{"compound": "trigonal Nb3S7SeW", "space_group": "P3m1, trigonal", "system": "(0001) biaxial strain, ε∥ = +1%, ε⊥ = 0", "method": "PBE+D3(BJ)", "remark": "doubtful", "density of states within about 0.4 eV of the Fermi level [states/eV per atom]": 0.533}
{"compound": "hexagonal Mo2ReTe8Ti", "space_group": "P-6m2, hexagonal", "system": "1 GPa", "method": "rev-vdW-DF2", "density of states within about 0.4 eV of the Fermi level [states/eV per atom]": 0.435}
{"compound": "tetragonal C8Hf5Nb3", "space_group": "P4/mmm, tetragonal", "system": "under biaxial strain of -1.5% in the (100) plane", "method": "DFT (PBEsol)", "density of states within about 0.4 eV of the Fermi level [states/eV per atom]": 0.246, "mean in-plane stress, positive in tension [GPa]": -9.533}
{"compound": "monoclinic GeMoSi7W3", "space_group": "Cm, monoclinic", "system": "(001) biaxial strain, ε∥ = +2.4%, ε⊥ = 0", "method": "DFT (PBEsol)", "density of states within about 0.4 eV of the Fermi level [states/eV per atom]": 0.172, "energy relative to the unstrained cell [meV/atom]": 25.90, "mean in-plane stress, positive in tension [GPa]": 12.14}